ωB97M(2) with measured sublimation enthalpies and rev-vdW-DF2's formation energy of the solid predicts that the reaction 13/3 Al(CH3)3(g) + TiI4(g) + 13/2 H2(g) → Al3Ti(s) + 4/3 AlI3(g) + 13 CH4(g) (remark: the same calculation in ωB97M-V missed its lab check) has an enthalpy change of the reaction at 298 K of -8.77 eV.

r2SCAN+rVV10 with HSE06 band edges predicts that W substituting for Cd (W_Cd) in wurtzite cadmium selenide (in the growth that favours it most, with chemical potentials relative to the elements of 0 eV for W and -0.53 eV for Cd) (remark: not checked against measurements) has an E_f(q = +2, E_F = E_VBM) of 0.91 eV, an E_f(q = +1, E_F = E_VBM) of 2.24 eV and a formation energy ΔE_f with the Fermi level at the center of the bandgap of 2.49 eV.